- CdCl2, nanosheet, bilayer, parallel stacking, Cl over Cd: DFT-LDA computed band gap 3.45 eV
- Y2Al2SiGe (space group Amm2), 1 + 1 superlattice: PW91 computed band gap 0.00 eV
- WSe2, sheet, two layers, parallel, Se over Se: HSE06@PBE computed band gap 1.95 eV
- HfS2, nanosheet, bilayer, parallel stacking, S over S: GLLB-SC computed band gap 2.18 eV